Simulation summary

ordered Nb3In0.25Al0.75 [Pmmm], +1.5% uniaxial strain along [010], other dimensions held
functional: GGA-PBEsol
strain energy per atom: 2.315 meV/atom
uniaxial stress (+ tensile, − compressive): 3.811 GPa

Ag2 S2 Sn1 Te1 [Cmc2_1], +1.5% uniaxial strain along [100], other dimensions held
functional: r²SCAN
strain energy per atom: 1.161 meV/atom
uniaxial stress (+ tensile, − compressive): 0.960 GPa

Rh3 Ti1 [Pm-3m], +1.8% shear strain between [110] and [001]
functional: PET-MAD-S 1.6 (machine-learned potential)
strain energy per atom: 2.391 meV/atom
shear stress τ: 3.002 GPa

Co1 In3 [P4_2/mnm], -1.6% biaxial strain in the (100) plane
functional: PET-MAD-S 1.6 (machine-learned potential)
strain energy per atom: 4.303 meV/atom
average of the two in-plane principal stresses (tension taken as positive): -2.176 GPa

Al1 Mn4 Ti1 [F-43m], -4.5% biaxial strain in the (111) plane, other dimensions held
functional: CHGNet 0.3.0 (machine-learned potential)
strain energy per atom: 67.63 meV/atom
average of the two in-plane principal stresses (tension taken as positive): -22.48 GPa

NaBaHgBi [F-43m], +1.5% biaxial strain in the (111) plane, other dimensions held
functional: r²SCAN
strain energy per atom: 2.305 meV/atom
average of the two in-plane principal stresses (tension taken as positive): 0.817 GPa

Ba1 Cu2 O2 [I4_1/amd], +1% uniaxial strain along [001]
functional: GGA-PBEsol
strain energy per atom: 0.471 meV/atom
uniaxial stress (+ tensile, − compressive): 1.025 GPa

Cr1 Pt6 V1 [P4/mmm], +1.5% biaxial strain in the (001) plane
functional: r²SCAN
remark: doubtful
strain energy per atom: 7.000 meV/atom

ordered EuMg0.5Zn0.5Al3 [C222], +3% biaxial strain in the (100) plane
functional: PET-OMat-S (machine-learned potential)
strain energy per atom: 13.58 meV/atom
average of the two in-plane principal stresses (tension taken as positive): 3.214 GPa

D0a MoNi3, +0.8% biaxial strain in the (001) plane
functional: EAM (force field)
strain energy per atom: 0.867 meV/atom
average of the two in-plane principal stresses (tension taken as positive): 1.445 GPa

C1 Ge3 Si2 [P3m1], +1% biaxial strain in the (10-10) plane
functional: PET-OMAD-S (machine-learned potential)
strain energy per atom: 2.159 meV/atom
average of the two in-plane principal stresses (tension taken as positive): 1.913 GPa

S1 Sb1 [P-3m1], +1% biaxial strain in the (0001) plane, other dimensions held
functional: r²SCAN+D3(BJ)
strain energy per atom: 1.992 meV/atom
average of the two in-plane principal stresses (tension taken as positive): 1.219 GPa